DFT results

| formula | symmetry | case | functional | remark | result |
|---|---|---|---|---|---|
| YCu₄Al₈ | I4/mmm, tetragonal | geometry optimized at the r²SCAN level | r2SCAN + Boltzmann transport with a constant mean free path | this method missed its lab check; a component's sign depends on the scattering that is assumed; the bands' parts of the mean Hall coefficient nearly cancel, so unequal scattering could change even its sign | ordinary Hall coefficient for B ∥ a and ωcτ ≪ 1 at 295 K (RH < 0 for electrons) 1.48 ×10⁻¹⁰ m³/C; ordinary part of the weak-field Hall coefficient at 295 K for H//c (RH < 0 if electron-like) -2.26 ×10⁻¹⁰ m³/C; direction-averaged ordinary low-field Hall coefficient RH at 295 K (negative for electrons) 0.234 ×10⁻¹⁰ m³/C |
| Pd₅TlSe | P4/mmm, tetragonal | geometry optimized at the r²SCAN level | PBEsol + Boltzmann transport with a constant mean free path | the same calculation in r2SCAN missed its lab check | ordinary Hall coefficient for B ∥ a and ωcτ ≪ 1 at 295 K (RH < 0 for electrons) -2.01 ×10⁻¹⁰ m³/C; ordinary part of the weak-field Hall coefficient at 295 K for H//c (RH < 0 if electron-like) -4.35 ×10⁻¹⁰ m³/C; direction-averaged ordinary low-field Hall coefficient RH at 295 K (negative for electrons) -2.79 ×10⁻¹⁰ m³/C |
| LaRh₃B₂ | P6/mmm, hexagonal | geometry optimized at the r²SCAN level | HSE06 + Boltzmann transport with a constant mean free path | the same calculation in r2SCAN missed its lab check; so anisotropic that a polycrystal's value can lie far from the mean | ordinary Hall coefficient for B ∥ a and ωcτ ≪ 1 at 295 K (RH < 0 for electrons) 2.80 ×10⁻¹⁰ m³/C; ordinary part of the weak-field Hall coefficient at 295 K for H//c (RH < 0 if electron-like) 8.01 ×10⁻¹⁰ m³/C; direction-averaged ordinary low-field Hall coefficient RH at 295 K (negative for electrons) 4.54 ×10⁻¹⁰ m³/C |
| ZrNbP | Pnma, orthorhombic | at the r2SCAN equilibrium geometry, lattice constants ordered b < a < c | HSE06 + Boltzmann transport with a constant relaxation time | the same calculation in r2SCAN missed its lab check on Hall coefficients for a constant mean free path | ordinary Hall coefficient for B ∥ a and ωcτ ≪ 1 at 295 K (RH < 0 for electrons) -3.71 ×10⁻¹⁰ m³/C; normal Hall coefficient at 295 K (low field along b, negative for n-type conduction) -7.07 ×10⁻¹⁰ m³/C; ordinary part of the weak-field Hall coefficient at 295 K for H//c (RH < 0 if electron-like) -7.80 ×10⁻¹⁰ m³/C; direction-averaged ordinary low-field Hall coefficient RH at 295 K (negative for electrons) -6.19 ×10⁻¹⁰ m³/C |
| Pt₃Sb₂ | Ibam, orthorhombic | geometry optimized at the r²SCAN level, axis convention c < a < b | r2SCAN with spin–orbit coupling + Boltzmann transport with a constant mean free path | the same calculation in r2SCAN missed its lab check; the mean Hall coefficient's sign depends on the scattering that is assumed | ordinary Hall coefficient for B ∥ a and ωcτ ≪ 1 at 295 K (RH < 0 for electrons) -0.366 ×10⁻¹⁰ m³/C; normal Hall coefficient at 295 K (low field along b, negative for n-type conduction) -0.106 ×10⁻¹⁰ m³/C; ordinary part of the weak-field Hall coefficient at 295 K for H//c (RH < 0 if electron-like) -3.44 ×10⁻¹⁰ m³/C; direction-averaged ordinary low-field Hall coefficient RH at 295 K (negative for electrons) -1.30 ×10⁻¹⁰ m³/C |
| CaPtIn | Pnma, orthorhombic | at the r2SCAN equilibrium geometry, lattice constants ordered b < a < c | r2SCAN with spin–orbit coupling + Boltzmann transport with a constant relaxation time | the same calculation in r2SCAN missed its lab check on Hall coefficients for a constant mean free path; so anisotropic that a polycrystal's value can lie far from the mean | ordinary Hall coefficient for B ∥ a and ωcτ ≪ 1 at 295 K (RH < 0 for electrons) 6.00 ×10⁻¹⁰ m³/C; normal Hall coefficient at 295 K (low field along b, negative for n-type conduction) -0.339 ×10⁻¹⁰ m³/C; ordinary part of the weak-field Hall coefficient at 295 K for H//c (RH < 0 if electron-like) 3.47 ×10⁻¹⁰ m³/C; direction-averaged ordinary low-field Hall coefficient RH at 295 K (negative for electrons) 3.04 ×10⁻¹⁰ m³/C |
| Lu₂ReC₂ | Pnma, orthorhombic | at the r2SCAN equilibrium geometry, lattice constants ordered b < a < c | PBEsol + Boltzmann transport with a constant relaxation time | the same calculation in r2SCAN missed its lab check on Hall coefficients for a constant mean free path | ordinary Hall coefficient for B ∥ a and ωcτ ≪ 1 at 295 K (RH < 0 for electrons) -6.66 ×10⁻¹⁰ m³/C; normal Hall coefficient at 295 K (low field along b, negative for n-type conduction) 12.3 ×10⁻¹⁰ m³/C; ordinary part of the weak-field Hall coefficient at 295 K for H//c (RH < 0 if electron-like) -6.30 ×10⁻¹⁰ m³/C; direction-averaged ordinary low-field Hall coefficient RH at 295 K (negative for electrons) -0.221 ×10⁻¹⁰ m³/C |
| ZrCd | P4/nmm, tetragonal | - | PBEsol + Boltzmann transport with electron-phonon scattering | the same calculation in r2SCAN missed its lab check on Hall coefficients for a constant mean free path | ordinary Hall coefficient for B ∥ a and ωcτ ≪ 1 at 295 K (RH < 0 for electrons) 5.63 ×10⁻¹⁰ m³/C; ordinary part of the weak-field Hall coefficient at 295 K for H//c (RH < 0 if electron-like) 0.985 ×10⁻¹⁰ m³/C; direction-averaged ordinary low-field Hall coefficient RH at 295 K (negative for electrons) 4.08 ×10⁻¹⁰ m³/C; phonon-limited Hall mobility at 295 K from direction-averaged transport coefficients 16 cm² V⁻¹ s⁻¹ |
| LiCaGe₂ | Pnma, orthorhombic | at the r2SCAN equilibrium geometry, lattice constants ordered b < a < c | LAK + Boltzmann transport with a constant relaxation time | the same calculation in r2SCAN missed its lab check on Hall coefficients for a constant mean free path; so anisotropic that a polycrystal's value can lie far from the mean | ordinary Hall coefficient for B ∥ a and ωcτ ≪ 1 at 295 K (RH < 0 for electrons) 5.05 ×10⁻¹⁰ m³/C; normal Hall coefficient at 295 K (low field along b, negative for n-type conduction) 15.9 ×10⁻¹⁰ m³/C; ordinary part of the weak-field Hall coefficient at 295 K for H//c (RH < 0 if electron-like) 5.53 ×10⁻¹⁰ m³/C; direction-averaged ordinary low-field Hall coefficient RH at 295 K (negative for electrons) 8.82 ×10⁻¹⁰ m³/C |
| Chevrel-phase Mo₃Se₄ | - | geometry optimized at the r²SCAN level | HSE06 + Boltzmann transport with a constant relaxation time | the same calculation in r2SCAN missed its lab check on Hall coefficients for a constant mean free path; this method found a gap on its coarse mesh, which may be false | ordinary Hall coefficient for B ∥ a and ωcτ ≪ 1 at 295 K (RH < 0 for electrons) 8.45 ×10⁻¹⁰ m³/C; ordinary part of the weak-field Hall coefficient at 295 K for H//c (RH < 0 if electron-like) 78.2 ×10⁻¹⁰ m³/C; direction-averaged ordinary low-field Hall coefficient RH at 295 K (negative for electrons) 31.7 ×10⁻¹⁰ m³/C |
| Hf₅NiSn₃ | P6₃/mcm, hexagonal | geometry optimized at the r²SCAN level | r2SCAN with spin–orbit coupling + Boltzmann transport with a constant mean free path | the same calculation in r2SCAN missed its lab check; a component's sign depends on the scattering that is assumed; so anisotropic that a polycrystal's value can lie far from the mean | ordinary Hall coefficient for B ∥ a and ωcτ ≪ 1 at 295 K (RH < 0 for electrons) -1.54 ×10⁻¹⁰ m³/C; ordinary part of the weak-field Hall coefficient at 295 K for H//c (RH < 0 if electron-like) -3.85 ×10⁻¹⁰ m³/C; direction-averaged ordinary low-field Hall coefficient RH at 295 K (negative for electrons) -2.31 ×10⁻¹⁰ m³/C |
| tetragonal TiIr | - | geometry optimized at the r²SCAN level | r2SCAN with spin–orbit coupling + Boltzmann transport with a constant relaxation time | the same calculation in r2SCAN missed its lab check on Hall coefficients for a constant mean free path; the lattice has imaginary phonons at 295 K in one or more functionals; the mean Hall coefficient's sign depends on the scattering that is assumed | ordinary Hall coefficient for B ∥ a and ωcτ ≪ 1 at 295 K (RH < 0 for electrons) 0.611 ×10⁻¹⁰ m³/C; ordinary part of the weak-field Hall coefficient at 295 K for H//c (RH < 0 if electron-like) 0.551 ×10⁻¹⁰ m³/C; direction-averaged ordinary low-field Hall coefficient RH at 295 K (negative for electrons) 0.591 ×10⁻¹⁰ m³/C |